Crystal, Space group, System, Theory, Remark, Result
AgCd2InS4, Cm, -, r2SCAN+rVV10, -, net magnetic moment 0.00 μB/atom
Au5Ca4Ge3, P-6m2, -, "r2SCAN, for the best-conducting or the mean polarisation", above a zero of ε1 at 2.29 eV that is too damped to count, energy of the lowest plasmon for the best-conducting or the mean polarisation 11.48 eV
NbLaSi3, P6_3/mmc, -, r²SCAN, -, ratio of the second-greatest to the greatest of the three principal plasma energies 0.85; share of sunlight that a flat surface absorbs 50 %; transmittance of daylight through a film 10 nm thick 21 %; plasmonic quality −ε1/ε2 at 633 nm 0.00; reflectance at 633 nm 50 %; contrast of the reflectance between polarisations at 633 nm 2 points
bismuth dioxide (BiO2), C2/c, (110) surface, r2SCAN+rVV10, -, ionization energy 5.13 eV
Sn2Zn2Sb3P, C2, -, HSE06, -, calculated band gap 0.56 eV
Cd5Se4S, R3m, -, HSE06, -, calculated least direct gap 1.51 eV
chalcopyrite CuBSe2, I-42d, -, phonons at Γ and the response to a field (r2SCAN), -, "static permittivity, as AMSET was given it 9.9; polar phonon's effective energy 46 meV"
ZnSiSb2, I-42d, temperature: 300, Boltzmann equation in PBEsol, -, "mean lattice thermal conductivity at 300 K by the Boltzmann equation in PBEsol 17.03 W/(m K); lattice thermal conductivity in its worst direction at 300 K by the Boltzmann equation in PBEsol 16.11 W/(m K); ratio of the best direction's lattice thermal conductivity to the worst's at 300 K by the Boltzmann equation in PBEsol 1.08; mean width of the phonons, as a share of their frequency, at 300 K by the Boltzmann equation in PBEsol 0.66 %; share of the lattice thermal conductivity that is tunnelling between modes at 300 K by the Boltzmann equation in PBEsol 0.65 %"
Lu2HgO4, P-3m1, -, HSE06, -, calculated least direct gap 3.74 eV; calculated band gap with spin-orbit coupling 3.47 eV
Al3Ca3SbSi2O14, P321, -, HSE06, -, calculated least direct gap 6.13 eV
Fe2MnB4, Immm, -, r²SCAN, -, volume 7.9 Å³/atom
SnHfO4, P2/c, -, r²SCAN, -, electronic permittivity by r2SCAN 4.23
Be4CdTe5, I-4m2, -, Slack's formula on r2SCAN's elastic constants, -, lattice thermal conductivity at 300 K by Slack's formula 5.1 W/(m K)
RhLiGeO4, Imma, -, HSE06, -, formation energy -1.64 eV/atom
SnRbTe2, I4/mcm, -, r2SCAN+rVV10, -, formation energy -0.67 eV/atom
CdCuSrF7, P2_1/c, -, r2SCAN+U, -, bulk modulus 63 GPa
Ba2HfTiO6, Fm-3m, -, "r2SCAN with the gap of HSE06, with independent particles", -, film's extinction coefficient k at 633 nm 0.00; film's refractive index n at 633 nm 2.19
Os2Ba3LiO9, P6_3/mmc, (20-21) surface, r²SCAN, -, surface energy 0.76 J/m2
AlBi12O20, I23, -, r²SCAN, -, volume 15.6 Å³/atom
L21 InPd2Y, -, -, "phonons alone in r2SCAN, at 300 K", -, "mean free path of electrons at 300 K in r2SCAN, with any correction for spin-orbit coupling 5.2 nm; phonon-limited resistivity at 300 K 22.36 μΩ cm"
bismuth disulfide (BiS2), C2/m, -, r2SCAN+D4, -, lattice thermal conductivity in its best direction at 300 K by the Boltzmann equation in r2SCAN 2.64 W/(m K)
Ca3GeN3, R-3, -, r²SCAN, -, density 3.45 g/cm³; energy above competing phases -3 meV/atom; cohesive energy 4.49 eV/atom
HfScN2, R-3m, -, "Eliashberg theory (on r2SCAN's linear response, with PBEsol's spin-orbit correction)", -, "Sommerfeld coefficient γ in r2SCAN, with any correction for spin-orbit coupling 2.95 mJ/(mol K²); superconducting temperature by anisotropic Eliashberg theory in r2SCAN, with any correction for spin-orbit coupling 1.5 K; electron-phonon coupling λ 0.44; superconducting temperature by isotropic Eliashberg theory in r2SCAN, with any correction for spin-orbit coupling 1.3 K; London penetration depth without defects in r2SCAN, with any correction for spin-orbit coupling 35 nm; coherence length without defects in r2SCAN, with any correction for spin-orbit coupling 689 nm"
NbMoGaC, P-3m1, -, r²SCAN, -, shear modulus 105 GPa; Young's modulus 267 GPa